First-principles data

compound  space group  functional  result
LaNiCuIn2  P4/nmm  r2SCAN  average La Bader charge 1.53 e; average Ni Bader charge -0.71 e; average Cu Bader charge -0.49 e; average In Bader charge -0.16 e
Pd4Pt2Au  C2/m  r2SCAN  average Pd Bader charge 0.09 e; average Pt Bader charge -0.12 e; average Au Bader charge -0.12 e
Cs2TaBr2Cl4  I4/mmm  r2SCAN+rVV10  average Cs Bader charge 0.87 e; average Ta Bader charge 2.22 e; average Br Bader charge -0.63 e; average Cl Bader charge -0.67 e
CaMgBiI  R-3m  r2SCAN+rVV10  average Ca Bader charge 1.48 e; average Mg Bader charge 1.53 e; average Bi Bader charge -2.23 e; average I Bader charge -0.78 e